Simulation summary

## TiRh2Al in P4/mmm
PET-MAD-S 1.6 (machine-learned potential) results
remark: doubtful: it relaxed to a cell whose proportions differ from the given one's by over 8%
frequency of the lowest Γ-point optical mode (negative values denote imaginary frequencies): 104.9 cm⁻¹

## orthorhombic Cs2Pd3Se4 in Fmmm
GGA-PBEsol results
frequency of the lowest Γ-point optical mode (negative values denote imaginary frequencies): 46.64 cm⁻¹

## tetragonal NiPdSn4 in P4/mmm, pressure: 2 GPa
r²SCAN results
frequency of the lowest Γ-point optical mode (negative values denote imaginary frequencies): 77.45 cm⁻¹

## monoclinic Ba4Cl4ISb in Cm, uniaxial [010] strain of +1.5%
GGA-PBEsol results
frequency of the lowest Γ-point optical mode (negative values denote imaginary frequencies): 38.01 cm⁻¹
mean electronic dielectric constant ε∞: 4.339
n∞ (orientational average): 2.083

## tetragonal Co2MgScY in I-4m2
GGA-PBEsol results
frequency of the lowest Γ-point optical mode (negative values denote imaginary frequencies): 108.7 cm⁻¹

## cubic AlHgScZn in F-43m
PBEsol+SOC results
frequency of the lowest Γ-point optical mode (negative values denote imaginary frequencies): 109.5 cm⁻¹

## orthorhombic Hg2MgS5Zn2 in Imm2
HSE results
frequency of the lowest Γ-point optical mode (negative values denote imaginary frequencies): 23.29 cm⁻¹

## hexagonal Ca2IN in P63/mmc, (10-10) in-plane biaxial strain of +2%
r²SCAN results
frequency of the lowest Γ-point optical mode (negative values denote imaginary frequencies): 47.51 cm⁻¹
mean electronic dielectric constant ε∞: 5.099
n∞ (orientational average): 2.258

## trigonal BrCl2K3 in P-3m1
r²SCAN results
frequency of the lowest Γ-point optical mode (negative values denote imaginary frequencies): 67.16 cm⁻¹

## hexagonal PRhTa in P-62m
MACE-MPA-0 (machine-learned potential) results
frequency of the lowest Γ-point optical mode (negative values denote imaginary frequencies): 78.10 cm⁻¹

## monoclinic AlGa2N2Sb in Cm
PET-OMat-S (machine-learned potential) results
frequency of the lowest Γ-point optical mode (negative values denote imaginary frequencies): 67.39 cm⁻¹

## monoclinic C2S in P21/m
r2SCAN+D3(BJ)-ATM results
frequency of the lowest Γ-point optical mode (negative values denote imaginary frequencies): -88.41 cm⁻¹
mean electronic dielectric constant ε∞: 2.981
n∞ (orientational average): 1.726
experiment: Ca2SiO4 (β (larnite), P21/c): refractive index = 1.715 (at 589 nm)

## trigonal Mg2Pd3Sb in P-3m1
GGA-PBEsol results
frequency of the lowest Γ-point optical mode (negative values denote imaginary frequencies): 73.05 cm⁻¹
phonon-limited in-plane resistivity ρab at room temperature: 18.62 micro-ohm cm
c-axis electron-phonon resistivity at room temperature: 17.39 micro-ohm cm
electron-phonon coupling strength λ: 0.482
electron MFP at room temperature: 7.328 nm

## monoclinic LuO4Sb in P2/c, using the LuBiO4 cell parameters
MACE-MPA-0 (machine-learned potential) results
remark: doubtful: this method may have relaxed the cell to another structure than the given one
frequency of the lowest Γ-point optical mode (negative values denote imaginary frequencies): 77.37 cm⁻¹

## cubic HgLiRbTe in F-43m
GGA-PBEsol results
frequency of the lowest Γ-point optical mode (negative values denote imaginary frequencies): 45.19 cm⁻¹
mean electronic dielectric constant ε∞: 8.765
n∞ (orientational average): 2.961
signed birefringence (nε − nω): 0.000

## tetragonal La2NiP2 in I4/mmm, biaxially strained by +3% in the (100) plane, cell otherwise fixed
CHGNet 0.3.0 (machine-learned potential) results
frequency of the lowest Γ-point optical mode (negative values denote imaginary frequencies): -27.27 cm⁻¹

## tetragonal CsH2I4Na in I422
r²SCAN results
frequency of the lowest Γ-point optical mode (negative values denote imaginary frequencies): -63.87 cm⁻¹
mean electronic dielectric constant ε∞: 3.289
n∞ (orientational average): 1.813
signed birefringence (nε − nω): -0.253

## monoclinic LiNaSe3Zr in C2/m
r²SCAN results
frequency of the lowest Γ-point optical mode (negative values denote imaginary frequencies): 65.73 cm⁻¹

## W2Mo3 in I4/mmm
EAM (force field) results
frequency of the lowest Γ-point optical mode (negative values denote imaginary frequencies): 105.2 cm⁻¹

## tetragonal GeTiZr in P4/nmm
GGA-PBEsol results
frequency of the lowest Γ-point optical mode (negative values denote imaginary frequencies): 105.1 cm⁻¹
phonon-limited in-plane resistivity ρab at room temperature: 38.12 micro-ohm cm
c-axis electron-phonon resistivity at room temperature: 47.56 micro-ohm cm
electron-phonon coupling strength λ: 0.479
electron MFP at room temperature: 4.014 nm

## orthorhombic AlSi2Zr2 in Immm
GGA-PBEsol results
frequency of the lowest Γ-point optical mode (negative values denote imaginary frequencies): 131.3 cm⁻¹
electron-phonon coupling strength λ: 0.346
electron MFP at room temperature: 7.761 nm

## rhombohedral Cd4SSeTe2 in R3m
PET-OMat-S (machine-learned potential) results
frequency of the lowest Γ-point optical mode (negative values denote imaginary frequencies): 25.16 cm⁻¹
κl,avg (300 K): 3.069 W/m-K
basal-plane (⊥ c) lattice thermal conductivity at room temperature: 3.382 W/m-K
κph ∥ c at room temperature: 2.442 W/m-K
Tr(κL)/3 at room temperature with zero isotopic mass variance: 3.103 W/m-K

## orthorhombic Cd2MgSe3 in Cmc21, (001) in-plane biaxial strain of +2%
HISS results
frequency of the lowest Γ-point optical mode (negative values denote imaginary frequencies): 43.73 cm⁻¹

## hexagonal BiK2Na in P63/mmc, (0001) in-plane biaxial strain of -2%
GGA-PBEsol results
frequency of the lowest Γ-point optical mode (negative values denote imaginary frequencies): 32.45 cm⁻¹